## cubic iron [Im-3m], C–vacancy complex, FM spin configuration
RPBE results
remark: not checked against measurements
log10 of the vacancy-to-host-atom ratio at which half of the carbon is trapped at 100 °C: -6.9
log10 of the vacancy-to-host-atom ratio at which half of the carbon is trapped at 400 °C: -4.1
log10 of the vacancy-to-host-atom ratio at which half of the carbon is trapped at 800 °C: -2.8

## cubic trinickel silicide [Pm-3m], C bound to the Si vacancy
RPBE on rescaled r²SCAN geometries results
remark: not checked against measurements
log10 of the vacancy-to-host-atom ratio at which half of the carbon is trapped at 100 °C: -10.6
log10 of the vacancy-to-host-atom ratio at which half of the carbon is trapped at 400 °C: -6.7
log10 of the vacancy-to-host-atom ratio at which half of the carbon is trapped at 800 °C: -4.9

## cubic purple plague [Fm-3m], C bound to the Au vacancy
PBEsol on rescaled r²SCAN geometries results
remark: not checked against measurements
log10 of the vacancy-to-host-atom ratio at which half of the carbon is trapped at 100 °C: -35.6
log10 of the vacancy-to-host-atom ratio at which half of the carbon is trapped at 400 °C: -20.5
log10 of the vacancy-to-host-atom ratio at which half of the carbon is trapped at 800 °C: -13.5

## Ti2N [P42/mnm], C trapped at a vacancy of N
RPBE on rescaled r²SCAN geometries results
remark: not checked against measurements; the lowest interstitial has a host atom off its site, which may take a high barrier to reach; in the undisturbed crystal it would dissolve less, bind to vacancies much more strongly and perhaps move faster
log10 of the vacancy-to-host-atom ratio at which half of the carbon is trapped at 100 °C: -25.9
log10 of the vacancy-to-host-atom ratio at which half of the carbon is trapped at 400 °C: -14.1
log10 of the vacancy-to-host-atom ratio at which half of the carbon is trapped at 800 °C: -8.6

## cubic trinickel aluminide [Pm-3m], C bound to the Al vacancy
r²SCAN+rVV10 on rescaled r²SCAN geometries results
remark: not checked against measurements; run without spin, though r2SCAN would give the crystal moments
log10 of the vacancy-to-host-atom ratio at which half of the carbon is trapped at 100 °C: -4.1
log10 of the vacancy-to-host-atom ratio at which half of the carbon is trapped at 400 °C: -2.9
log10 of the vacancy-to-host-atom ratio at which half of the carbon is trapped at 800 °C: -2.4

## TiAl [P4/mmm], C trapped at a vacancy of Al
r2SCAN results
remark: not checked against measurements; run without spin, though r2SCAN would give the crystal moments
log10 of the vacancy-to-host-atom ratio at which half of the carbon is trapped at 100 °C: -3.5
log10 of the vacancy-to-host-atom ratio at which half of the carbon is trapped at 400 °C: -2.2
log10 of the vacancy-to-host-atom ratio at which half of the carbon is trapped at 800 °C: -1.7